According to r²SCAN+rVV10, (cyclopentadienyl)tris(dimethylamido)hafnium adsorbed on a full inhibitor layer of butanethiol (bound by BuSH → C4H9S* + ½ H2; 5.7 per nm²) on clean (0001) surface of ruthenium (lateral cell area: 1.57 nm²) (remark: not checked against measurements) has an adsorption energy of the intact molecule, negative when bound of -0.70 eV.
According to ωB97M-V/SMD//B3LYP-D4, the aqueous cleavage of the Si-N bond of Si(CH3)(OH)2-NHSiH3 (a cluster model of SiCN) by water (3 further explicit waters, in pure water, associative path) (remark: this method missed its lab check) has an electronic energy of the pre-reaction complex with respect to the separated reactants of -40.1 kJ/mol, a TS1 electronic energy relative to infinitely separated reactants (Si-O bond forming, H transferring) of 40.6 kJ/mol, an electronic energy of the adduct intermediate relative to the separated reactants of 35.4 kJ/mol, an electronic energy of the second transition state (Si–N bond breaking with 2 hydrogen transfers) with respect to the isolated reactants of 40.8 kJ/mol and a ΔE_el(separated reactants → product complex) of -70.5 kJ/mol.
At the rev-vdW-DF2//r²SCAN+rVV10 level, the reaction AsH3(g) + Cl* → AsH2* + HCl(g) (exchange with a surface group; the two bonds swap partners) at a surface Si atom on chlorine-terminated Si(001)-2×1 surface (periodic cell with a 2.36 nm² cross section) (remark: not checked against measurements) shows a ΔE_ads of the pre-reaction complex (negative when bound) of -0.13 eV, a ΔE from infinitely separated reactants to infinitely separated products of 0.30 eV and a relative energy of the adsorbed product state before desorption (separated reactants = 0) of 0.47 eV.
According to DFT (PBEsol), the band of the Si-O stretch of O bonded to Hf and Si (mixed with the Hf-O stretch of O bonded to Hf and Si; one mode per cell) at the reacting site before the step Hf-O-H* + HfCl4 → Hf-O-HfCl3* + HCl (earlier: HfCl4 binds at O-H and loses Cl as HCl, then H2O replaces the grafted group's Cl with OH, releasing HCl (three times)) on low-cristobalite SiO2(101) (single-silanol coverage: 4.9 nm⁻²) (lateral cell size 1.6 nm²) (remark: such values missed their lab check in r2SCAN+rVV10) has a harmonic frequency ω of 1037 cm^-1.
According to r²SCAN+rVV10 with HSE06 band edges, Sn on a lattice site (Sn_{Te}) in trigonal tellurium [P3121] (best-case growth conditions for incorporation, μ_Sn = -0.58 eV and μ_Te = 0 eV with the elemental standard states as zero) (remark: an unsure finite-size correction; not checked against measurements) has a defect formation energy at the valence band maximum (q = -1) of 1.41 eV, a defect formation energy at the valence band maximum (q = -2) of 1.46 eV and an energy of defect formation with the Fermi level at the gap centre of 0.85 eV.
At the r²SCAN+rVV10 level, atomic F adsorbed on fluorinated α-Al2O3(0001), with 5.1 terminal F and 5.1 bridging F per nm² (0.73 adsorbates per nm²) (remark: a bond of the surface opens) shows a net Bader charge of the adsorbate of -0.79 e, an adsorption-induced change in vacuum level, ΔE_vac of 0.11 eV and a modulus of the adsorbate's Hirshfeld-projected spin magnetic moment of 0.11 μB.
According to PBE0-D3(BJ)/SMD//B3LYP-D4, the aqueous SiH(GeH3)2-GeH3 + HF2⁻ reaction (Si–Ge cleavage, SiGe cluster model) (associative attack at 1 molar etchant, with 3 more water molecules included explicitly) (remark: this method missed its lab check) has a G(reactant complex) − G(separated reactants) at 25 °C of 29.3 kJ/mol, a free energy of TS1 with respect to the isolated reactants at 25 °C (Si–F formation with 2 H transfers) of 76.0 kJ/mol, a free energy of intermediate 1 (adduct) at 25 °C with respect to the separated reactants of 64.8 kJ/mol, a Gibbs free energy of the second intermediate (bond cleaved, new group on the central atom) relative to the separated reactants at 25 °C of 98.3 kJ/mol, a Gibbs free energy of TS3 (Si–F bond formation with H transfer) relative to the separated reactants at 25 °C of 104.1 kJ/mol and a G(Int3) − G(separated reactants) at 25 °C (Int3: bond cleaved, new group on the centre) of 98.1 kJ/mol.
At the ωB97X-D3(BJ) level, gaseous SnMe3(SiMe3)⁻ (doublet, anion of: trimethyl(trimethylsilyl)tin) (remark: the ion is at best metastable) shows a maximum C-Sn-Si angle of 163 deg.
According to r²SCAN with semicore states, an In atom (bonded to 5 O at 2.09 to 2.31 Å) in non-crystalline In–Ga–Zn oxide with [In]:[Ga]:[Zn] = 2:1:2 (defect-free, melt-quenched sample 4) (remark: such values missed their lab check, which had only other elements; a learned potential made the glass) has a ¹¹⁵In quadrupolar coupling constant C_Q of 194 MHz.
At the DFT (r2SCAN) level, an In atom (bonded to 6 O; 3.26 Å from the defect) at an O vacancy (charge +2; the missing O was bonded to 2 Ga and 1 Zn; nearest metals Zn at 2.3 Å, Ga at 2.5 Å, Ga at 2.7 Å, In at 3.3 Å and Ga at 3.8 Å) in low-density amorphous structure of InGaZnO4 at 5.24 grams per cubic centimetre (remark: not checked against measurements; a learned potential made the glass; includes a lasting rearrangement of the glass; without the cell's charged background, about 0.2 eV higher per unit of positive charge; with the core hole its sign may differ) shows an initial-state indium 1s core-electron binding energy minus its mean value in the film without defects of -0.22 eV and an initial-state ΔBE(In 1s) vs. the same atom without the defect of 0.18 eV.
According to LAK ΔSCF on r²SCAN geometries, a Ga atom (neighbours O at 1.85, 1.91 and 1.91 Å; H at 1.60 Å; nearest metal Zn at 2.84 Å; 1.6 Å from the defect) at an O vacancy holding one H (charge +1; as H on metal; the missing O was bonded to 1 Ga and 3 Zn; nearest metals Ga at 1.7 Å, Zn at 2.1 Å, Zn at 2.4 Å, Zn at 2.8 Å and Zn at 3.3 Å) in non-crystalline In–Ga–Zn oxide with [In]:[Ga]:[Zn] = 1:3:6 (remark: not checked against measurements; a learned potential made the glass; without the cell's charged background, about 0.2 eV higher per unit of positive charge) has a Ga 2p XPS binding energy shift vs. the mean over Ga atoms in the defect-free film of 0.45 eV.
According to HSE06 on r²SCAN geometries, Ge on Al's site at the prismatic stacking fault on (11-20) in AlN [P63mc] (with a shift of 1/2[1-101], charge +1) (remark: not checked against measurements) has a ΔE_seg (site adjacent to the fault plane, nearest position, negative = segregation favored) of 0.068 eV and an E_seg at the most stable site near the fault, negative for binding of -0.080 eV.
According to CCSD(T) with measured sublimation enthalpies and rev-vdW-DF2's formation energy of the solid, the reaction MoOCl4(g) + 5/3 Si3H8(g) → MoSi2(s) + 2 SiCl2(g) + SiO(g) + 20/3 H2(g) has a reaction enthalpy ΔH at T = 298 K of -2.10 eV.
At the DFT (r2SCAN) level, a Ga atom (bonded to 5 O at 1.84 to 2.28 Å) in amorphous In-Ga oxide (In:Ga = 1:5) (defect-free, quenched sample 2) (remark: such values missed their lab check; a learned potential made the glass) shows a quadrupole interaction constant C_Q of the ⁷¹Ga nucleus of 19.4 MHz and an EFG asymmetry parameter η of 0.59.
According to LAK, V_O in the a-SiO2/W(110) stack (two W(110) electrodes, O excess of 1.8 nm⁻²) (in a-SiO2, 9.8 Å from the outermost atomic plane of the electrode at interface 2, coordinated by 2 Si, 8.8×10¹³ cm⁻²) (remark: one site in one model) has a stable charge state for E_F at the electrode Fermi level of 0.00 e and a number of electrons the electrode gains from the defect, from Bader analysis of 0.01.
According to ωB97M-V//ωB97X-D3(BJ), the gas-phase dissociation nOctSH⁺ → CH2CH2CH2CH2CH2CH2SH + C2H5⁺ (parent molecule: 1-octanethiol) (remark: not checked against measurements) has a dissociation energy D_0 of 3.06 eV.